Relaxed structures from a DFT study of TaAl3 (I4/mmm); D022 structure, in shear on (001) along [110]

They can include metastable forms, forms that only their symmetry keeps from distorting, and reference structures, such as a clean host or a free molecule. Many lattices were held, and may come from another functional.

The crystal (TaAl3), relaxed in r2SCAN with its shear strain held at 1.4% and its other strains free:
{"group": "C2/m", "cell": {"a": 5.42, "b": 5.42, "c": 5.008, "beta": 121.96}, "sites": [["Al", "2d", 0, 0.5, 0.5], ["Al", "4g", 0, 0.2496, 0], ["Ta", "2c", 0, 0, 0.5]]}

The crystal (TaAl3), relaxed in r2SCAN with its shear strain held at 3.5% and its other strains free:
{"group": "C2/m", "cell": {"a": 5.42, "b": 5.421, "c": 4.964, "beta": 121.06}, "sites": [["Al", "2d", 0, 0.5, 0.5], ["Al", "4g", 0, 0.249, 0], ["Ta", "2c", 0, 0, 0.5]]}

The crystal (TaAl3), relaxed in r2SCAN with its shear strain held at 7% and its other strains free:
{"group": "C2/m", "cell": {"a": 5.419, "b": 5.423, "c": 4.901, "beta": 119.48}, "sites": [["Al", "2d", 0, 0.5, 0.5], ["Al", "4g", 0, 0.2479, 0], ["Ta", "2c", 0, 0, 0.5]]}

The crystal (TaAl3), relaxed in r2SCAN with its shear strain held at 10.5% and its other strains free:
{"group": "C2/m", "cell": {"a": 5.417, "b": 5.426, "c": 4.849, "beta": 117.82}, "sites": [["Al", "2d", 0, 0.5, 0.5], ["Al", "4g", 0, 0.2469, 0], ["Ta", "2c", 0, 0, 0.5]]}

The crystal (TaAl3), relaxed in r2SCAN with its shear strain held at 14% and its other strains free:
{"group": "C2/m", "cell": {"a": 5.416, "b": 5.43, "c": 4.808, "beta": 116.07}, "sites": [["Al", "2b", 0, 0.5, 0], ["Al", "4h", 0, 0.2459, 0.5], ["Ta", "2a", 0, 0, 0]]}

The crystal (TaAl3), relaxed in r2SCAN with its shear strain held at 17.5% and its other strains free:
{"group": "C2/m", "cell": {"a": 5.416, "b": 5.427, "c": 4.782, "beta": 114.26}, "sites": [["Al", "2b", 0, 0.5, 0], ["Al", "4h", 0, 0.2449, 0.5], ["Ta", "2a", 0, 0, 0]]}

The crystal (TaAl3), relaxed in r2SCAN with its shear strain held at 21% and its other strains free:
{"group": "C2/m", "cell": {"a": 5.42, "b": 5.417, "c": 4.772, "beta": 112.4}, "sites": [["Al", "2b", 0, 0.5, 0], ["Al", "4h", 0, 0.2443, 0.5], ["Ta", "2a", 0, 0, 0]]}

The crystal (TaAl3), relaxed in r2SCAN with its shear strain held at 28% and its other strains free:
{"group": "C2/m", "cell": {"a": 5.438, "b": 5.394, "c": 4.771, "beta": 108.7}, "sites": [["Al", "2b", 0, 0.5, 0], ["Al", "4h", 0, 0.2436, 0.5], ["Ta", "2a", 0, 0, 0]]}

The crystal (TaAl3), relaxed in r2SCAN with its shear strain held at 31.5% and its other strains free:
{"group": "C2/m", "cell": {"a": 5.447, "b": 5.389, "c": 4.771, "beta": 106.88}, "sites": [["Al", "2b", 0, 0.5, 0], ["Al", "4h", 0, 0.2435, 0.5], ["Ta", "2a", 0, 0, 0]]}

The crystal (TaAl3), relaxed in r2SCAN with its shear strain held at 35% and its other strains free:
{"group": "C2/m", "cell": {"a": 5.456, "b": 5.383, "c": 4.775, "beta": 105.06}, "sites": [["Al", "2b", 0, 0.5, 0], ["Al", "4h", 0, 0.2434, 0.5], ["Ta", "2a", 0, 0, 0]]}

The crystal (TaAl3), relaxed in r2SCAN with its shear strain held at 24.5% and its other strains free:
{"group": "C2/m", "cell": {"a": 5.428, "b": 5.403, "c": 4.77, "beta": 110.54}, "sites": [["Al", "2b", 0, 0.5, 0], ["Al", "4h", 0, 0.2439, 0.5], ["Ta", "2a", 0, 0, 0]]}

The crystal (TaAl3), relaxed in PBEsol with its shear strain held at 1.4% and its other strains free:
{"group": "C2/m", "cell": {"a": 5.417, "b": 5.417, "c": 5.01, "beta": 121.92}, "sites": [["Al", "2d", 0, 0.5, 0.5], ["Al", "4g", 0, 0.2496, 0], ["Ta", "2c", 0, 0, 0.5]]}

The crystal (TaAl3), relaxed in PBEsol with its shear strain held at 3.5% and its other strains free:
{"group": "C2/m", "cell": {"a": 5.417, "b": 5.418, "c": 4.966, "beta": 121.02}, "sites": [["Al", "2d", 0, 0.5, 0.5], ["Al", "4g", 0, 0.2489, 0], ["Ta", "2c", 0, 0, 0.5]]}

The crystal (TaAl3), relaxed in PBEsol with its shear strain held at 7% and its other strains free:
{"group": "C2/m", "cell": {"a": 5.416, "b": 5.42, "c": 4.903, "beta": 119.44}, "sites": [["Al", "2d", 0, 0.5, 0.5], ["Al", "4g", 0, 0.2479, 0], ["Ta", "2c", 0, 0, 0.5]]}

The crystal (TaAl3), relaxed in PBEsol with its shear strain held at 10.5% and its other strains free:
{"group": "C2/m", "cell": {"a": 5.414, "b": 5.423, "c": 4.851, "beta": 117.78}, "sites": [["Al", "2d", 0, 0.5, 0.5], ["Al", "4g", 0, 0.2468, 0], ["Ta", "2c", 0, 0, 0.5]]}

The crystal (TaAl3), relaxed in PBEsol with its shear strain held at 14% and its other strains free:
{"group": "C2/m", "cell": {"a": 5.412, "b": 5.428, "c": 4.81, "beta": 116.03}, "sites": [["Al", "2b", 0, 0.5, 0], ["Al", "4h", 0, 0.2458, 0.5], ["Ta", "2a", 0, 0, 0]]}

The crystal (TaAl3), relaxed in PBEsol with its shear strain held at 17.5% and its other strains free:
{"group": "C2/m", "cell": {"a": 5.413, "b": 5.422, "c": 4.786, "beta": 114.21}, "sites": [["Al", "2b", 0, 0.5, 0], ["Al", "4h", 0, 0.2449, 0.5], ["Ta", "2a", 0, 0, 0]]}

The crystal (TaAl3), relaxed in PBEsol with its shear strain held at 21% and its other strains free:
{"group": "C2/m", "cell": {"a": 5.417, "b": 5.414, "c": 4.775, "beta": 112.35}, "sites": [["Al", "2b", 0, 0.5, 0], ["Al", "4h", 0, 0.2443, 0.5], ["Ta", "2a", 0, 0, 0]]}

The crystal (TaAl3), relaxed in PBEsol with its shear strain held at 28% and its other strains free:
{"group": "C2/m", "cell": {"a": 5.434, "b": 5.395, "c": 4.77, "beta": 108.66}, "sites": [["Al", "2b", 0, 0.5, 0], ["Al", "4h", 0, 0.2436, 0.5], ["Ta", "2a", 0, 0, 0]]}

The crystal (TaAl3), relaxed in PBEsol with its shear strain held at 31.5% and its other strains free:
{"group": "C2/m", "cell": {"a": 5.443, "b": 5.388, "c": 4.772, "beta": 106.84}, "sites": [["Al", "2b", 0, 0.5, 0], ["Al", "4h", 0, 0.2434, 0.5], ["Ta", "2a", 0, 0, 0]]}

The crystal (TaAl3), relaxed in PBEsol with its shear strain held at 35% and its other strains free:
{"group": "C2/m", "cell": {"a": 5.449, "b": 5.385, "c": 4.774, "beta": 105.01}, "sites": [["Al", "2b", 0, 0.5, 0], ["Al", "4h", 0, 0.2434, 0.5], ["Ta", "2a", 0, 0, 0]]}

The crystal (TaAl3), relaxed in PBEsol with its shear strain held at 24.5% and its other strains free:
{"group": "C2/m", "cell": {"a": 5.425, "b": 5.403, "c": 4.771, "beta": 110.5}, "sites": [["Al", "2b", 0, 0.5, 0], ["Al", "4h", 0, 0.2439, 0.5], ["Ta", "2a", 0, 0, 0]]}

The crystal (TaAl3), relaxed in RPBE with its shear strain held at 1.4% and its other strains free:
{"group": "C2/m", "cell": {"a": 5.489, "b": 5.49, "c": 5.074, "beta": 121.94}, "sites": [["Al", "2d", 0, 0.5, 0.5], ["Al", "4g", 0, 0.2496, 0], ["Ta", "2c", 0, 0, 0.5]]}

The crystal (TaAl3), relaxed in RPBE with its shear strain held at 3.5% and its other strains free:
{"group": "C2/m", "cell": {"a": 5.489, "b": 5.49, "c": 5.03, "beta": 121.05}, "sites": [["Al", "2d", 0, 0.5, 0.5], ["Al", "4g", 0, 0.2489, 0], ["Ta", "2c", 0, 0, 0.5]]}

The crystal (TaAl3), relaxed in RPBE with its shear strain held at 7% and its other strains free:
{"group": "C2/m", "cell": {"a": 5.489, "b": 5.492, "c": 4.966, "beta": 119.47}, "sites": [["Al", "2d", 0, 0.5, 0.5], ["Al", "4g", 0, 0.2478, 0], ["Ta", "2c", 0, 0, 0.5]]}

The crystal (TaAl3), relaxed in RPBE with its shear strain held at 10.5% and its other strains free:
{"group": "C2/m", "cell": {"a": 5.489, "b": 5.496, "c": 4.913, "beta": 117.81}, "sites": [["Al", "2d", 0, 0.5, 0.5], ["Al", "4g", 0, 0.2467, 0], ["Ta", "2c", 0, 0, 0.5]]}

The crystal (TaAl3), relaxed in RPBE with its shear strain held at 14% and its other strains free:
{"group": "C2/m", "cell": {"a": 5.488, "b": 5.5, "c": 4.872, "beta": 116.07}, "sites": [["Al", "2b", 0, 0.5, 0], ["Al", "4h", 0, 0.2456, 0.5], ["Ta", "2a", 0, 0, 0]]}

The crystal (TaAl3), relaxed in RPBE with its shear strain held at 17.5% and its other strains free:
{"group": "C2/m", "cell": {"a": 5.491, "b": 5.494, "c": 4.849, "beta": 114.26}, "sites": [["Al", "2b", 0, 0.5, 0], ["Al", "4h", 0, 0.2447, 0.5], ["Ta", "2a", 0, 0, 0]]}

The crystal (TaAl3), relaxed in RPBE with its shear strain held at 21% and its other strains free:
{"group": "C2/m", "cell": {"a": 5.498, "b": 5.483, "c": 4.839, "beta": 112.41}, "sites": [["Al", "2b", 0, 0.5, 0], ["Al", "4h", 0, 0.244, 0.5], ["Ta", "2a", 0, 0, 0]]}

The crystal (TaAl3), relaxed in RPBE with its shear strain held at 28% and its other strains free:
{"group": "C2/m", "cell": {"a": 5.518, "b": 5.463, "c": 4.835, "beta": 108.75}, "sites": [["Al", "2b", 0, 0.5, 0], ["Al", "4h", 0, 0.2434, 0.5], ["Ta", "2a", 0, 0, 0]]}

The crystal (TaAl3), relaxed in RPBE with its shear strain held at 31.5% and its other strains free:
{"group": "C2/m", "cell": {"a": 5.529, "b": 5.458, "c": 4.835, "beta": 106.94}, "sites": [["Al", "2b", 0, 0.5, 0], ["Al", "4h", 0, 0.2432, 0.5], ["Ta", "2a", 0, 0, 0]]}

The crystal (TaAl3), relaxed in RPBE with its shear strain held at 35% and its other strains free:
{"group": "C2/m", "cell": {"a": 5.537, "b": 5.453, "c": 4.839, "beta": 105.12}, "sites": [["Al", "2b", 0, 0.5, 0], ["Al", "4h", 0, 0.2432, 0.5], ["Ta", "2a", 0, 0, 0]]}

The crystal (TaAl3), relaxed in RPBE with its shear strain held at 24.5% and its other strains free:
{"group": "C2/m", "cell": {"a": 5.508, "b": 5.471, "c": 4.836, "beta": 110.57}, "sites": [["Al", "2b", 0, 0.5, 0], ["Al", "4h", 0, 0.2436, 0.5], ["Ta", "2a", 0, 0, 0]]}
